Calculated properties

Q: What does r2SCAN give for monoclinic intermetallic BaAuGa₁₁ (C2/m, no. 12)?
A: The mean Bader atomic volume of barium is 26.3 Å³, the mean Bader atomic volume of gold is 22.9 Å³ and the mean Bader atomic volume of gallium is 18.9 Å³.